Calculated properties

At the r²SCAN level, rock-salt ZnO in Fm-3m shows a second-order elastic constant C$_{11}$ of 262 GPa, a second-order elastic constant C$_{12}$ of 159 GPa and a second-order elastic constant C$_{44}$ of 95.4 GPa.